formula; system; method; remark; result
bare Si(111), with adatoms and rest atoms (2×2); Hf atom (bonded to 4 Cl, and to Si of the surface) of intact adsorbed HfCl4, coverage 0.65 per nm²; r2SCAN ΔSCF on r2SCAN+rVV10 geometries; "not checked against measurements; the real surface's full reconstruction is left out; partly dissociated, with a bond stretched by over 18%; at best metastable, as a reacted form is lower; less sure for a transition metal in a compound"; initial-state component of the Hf 4f7/2 binding energy shift with respect to Hf coordinated by 4 Cl atoms in gaseous HfCl4 -0.27 eV
Ge(100)-2×1 surface saturated with H–Ge–Ge–OH dimers, all oriented the same way within a row; Hf atom (bonded to 4 Cl, and to 2 O of the surface) of intact adsorbed HfCl4, coverage 0.78 per nm²; r2SCAN ΔSCF on r2SCAN+rVV10 geometries; "not checked against measurements; at best metastable, as a reacted form is lower; less sure for a transition metal in a compound"; initial-state component of the Hf 4f7/2 binding energy shift with respect to Hf coordinated by 4 Cl atoms in gaseous HfCl4 -1.17 eV
bare, unpassivated (-111) surface of the monoclinic polymorph of HfO2; "surface Hf atom (bonded to 6 O, and to O of the adsorbate; 0.9 Å below the adsorbate-free surface's top heavy atom; one of 2 alike) beside intact adsorbed CoCp(CO)2, coverage 0.76 per nm²"; r2SCAN ΔSCF on r2SCAN+rVV10 geometries; "its lab check passed, but had no case like this; less sure for a transition metal in a compound"; initial-state term of ΔE_B(Hf 4f7/2) relative to the substrate line 0.01 eV